At the r2SCAN with HSE06 band edges level, a selenium antisite on the sulfur site (SeS) in Cu2HgSnSe3S (space group No. 8) (growth conditions most conducive to defect formation) (remark: Its formation energy is below zero at every Fermi level, so either the crystal takes up this defect in bulk, or a competing phase that would limit it isn't listed) shows an E_form (E_F at midgap) of -0.11 eV.
According to hybrid DFT (HSE06), the silicon–vacancy complex (SiN–VN) in β-silicon nitride (space group No. 176) has a trap level E_t − E_v (-2/0) of 3.63 eV, a trap depth E_c − E_t (-2/0) of 2.15 eV, a trap level E_t − E_v (-3/-2) of 5.44 eV and a trap depth E_c − E_t (-3/-2) of 0.34 eV.